aqueous species PdCl2(OH)(H2O)⁻, square planar, singlet by ωB97M-V/SMD//B3LYP-D4 with no outer waters => WBI(Pd–Cl) 0.41, Pd-OH bond order (Wiberg) 0.54, WBI(Pd–OH₂) 0.22